O_i near the a-HfO₂/a-InGa₃Zn₂O₈ interface (2.5 Å into amorphous HfO₂ from interface 1, bonded to 2 Hf + 1 O at charge +2 and to 3 Hf + 1 Zn at charge -2) was studied in DFT-HSE06 (remark: one site in one model; a metastable level; the defect moves or rebonds away from this site; its depth differs with its charge; this method missed its lab check), where its trap energy ET − EV for the +2/+1 transition, with respect to the a-InGa₃Zn₂O₈ valence band equals 1.47 eV, its trap depth below the conduction band of amorphous InGa₃Zn₂O₈, +2/+1 transition equals 1.39 eV, its trap energy ET − EV for the +2/+1 transition, with respect to the a-HfO₂ valence band equals 0.93 eV and its trap depth below the conduction band of amorphous HfO₂, +2/+1 transition equals 4.63 eV. the gas-phase reaction GeH₄ + HN(CH₃)₂ → GeH₃N(CH₃)₂ + H₂ was studied in transition-state theory with Eckart tunneling on r2SCAN-D4//ωB97X-D3(BJ) (remark: the same calculation in ωB97M-V missed its lab check on rates), where its common logarithm of the high-pressure limiting rate coefficient in cm³ molecule⁻¹ s⁻¹ at 100 °C equals -36.1, its common logarithm of the high-pressure limiting rate coefficient in cm³ molecule⁻¹ s⁻¹ at 200 °C equals -31.3, its common logarithm of the high-pressure limiting rate coefficient in cm³ molecule⁻¹ s⁻¹ at 300 °C equals -28.1 and its common logarithm of the high-pressure limiting rate coefficient in cm³ molecule⁻¹ s⁻¹ at 400 °C equals -25.8.